Computed values

PtNiCu6 [C2/m] by EAM (force field) (remark: without LO-TO splitting) => highest Γ-point phonon frequency 287 1/cm
NaSr3Sb2H [Immm] by SevenNet-0 (machine-learned potential) (remark: without LO-TO splitting) => highest Γ-point phonon frequency 1001 1/cm